- KYS2 (space group R-3m): GGA-PBE modulus of rigidity (Hill average) 27.85 GPa, VRH-averaged elastic modulus E 68.82 GPa, elastic stiffness constant C11 90.67 GPa, elastic stiffness constant C12 24.34 GPa, elastic stiffness constant C13 22.50 GPa
- ScTaFe3Pt3 (space group P-4m2), -1% biaxial strain in the (001) plane: GGA-PBE magnetization M 0.71 μB/atom
- HfNbZr2S8 (space group C222): GGA-PBEsol calculated bandgap 0.00 eV
- GaS, two-dimensional crystal: GGA-PBEsol calculated bandgap 2.49 eV
- IrPtO4 (space group Pmmm): GGA-PBE a 3.213 Å, lattice parameter b 6.439 Å, c-axis lattice parameter 6.457 Å, mass density 11.22 g/cc, average nearest-neighbor distance ⟨d_NN⟩ 1.991 Å, shortest Pt–X distance (X in the first shell) 1.997 Å
- MoSi3C4 (space group P3m1): r²SCAN density of states within about 0.2 eV of the Fermi energy 0.214 states/eV per atom
- InGaS2, two-dimensional crystal: HSEsol (remark: doubtful) ionisation energy 7.14 eV
- PtPb (space group P63/mmc): GGA-PBE bulk modulus B 90 GPa
- CdCo3O4 (space group Pm): CHGNet 0.3.0 (machine-learned potential) (remark: not the ground state) modulus of rigidity (Hill average) 17.72 GPa, VRH-averaged elastic modulus E 49.93 GPa, ν_VRH 0.409, longitudinal wave velocity of the polycrystalline aggregate 4.580 km/s, v_t (polycrystal) 1.797 km/s, θ_D^el 255.5 K
- Sn2Pd3Ge (space group R-3m): SevenNet-0 (machine-learned potential) elastic stiffness constant C11 116.4 GPa, elastic stiffness constant C12 84.10 GPa, elastic stiffness constant C13 82.68 GPa, elastic stiffness constant C33 157.6 GPa, elastic stiffness constant C44 -5.94 GPa
- Ge2CO6 (space group C2): HSEsol calculated bandgap 5.63 eV
- HfScW2Mo2 (space group Imm2): PET-MAD-S 1.6 (machine-learned potential) lowest optical phonon frequency at Γ (imaginary shown as negative) 131.2 cm-1
- WMoS3Se (space group P3m1): GFN1-xTB (tight binding) volume per atom 17.7 A^3/atom
- Ti4CN3 (space group Cmmm): GGA-PBE formation energy per atom -1.57 eV atom⁻¹
- SnC4Si (space group P3m1): GGA-PBE density of states within about 0.4 eV of the Fermi energy 0.218 states/eV per atom
- Zn2FeSi (space group Fm-3m), on the lattice of Co2FeSi: GGA-PBE magnetization M 0.23 μB/atom